DFT results

formula; symmetry; case; method; remark; highest-frequency Γ mode without LO–TO splitting [cm^-1]
NbVMn2; Fm-3m; -; DFT-r2SCAN; "doubtful: a missing or small moment may come from starting with too little spin, or none; without LO-TO splitting"; 287
tetragonal Hf2Ge; I4/mcm, no. 140; ε_[110] = +1%, uniaxial; DFT-PBEsol; without LO-TO splitting; 258